Simulation summary

ZrTi$_3$N$_4$ (space group No. 139) by GFN1-xTB (tight binding) → energy relative to the P4/mmm order -123.6 meV/atom
Pb$_2$SSe (space group No. 166) by GGA-PBE (remark: doubtful: it includes the strain energy of another functional's geometry) → energy relative to the P4/mmm order -8.730 meV/atom
Nb$_2$CN (space group No. 166) by PET-OMAD-S (machine-learned potential) → energy relative to the P4/mmm order -56.58 meV/atom
CaMgO2 (space group Imma) by SevenNet-0 (machine-learned potential) → energy relative to the P4/mmm order -31.58 meV/atom
Hf$_2$TaNbC$_4$ (space group No. 99) by GGA-PBE (remark: doubtful) → energy relative to the P4/mmm order 8.394 meV/atom